{"formula": "HfSnSi2O8", "sg": "I-4m2", "xc": "r2SCAN0+SOC", "atomic volume [Å3/atom]": 10.5}
{"formula": "Bi1 P1 Se3", "sg": "R3m, No. 160", "case": "at 3 gigapascals", "xc": "DFT-LDA", "remark": "without LO-TO splitting", "ω_max(Γ) [cm⁻¹]": 302}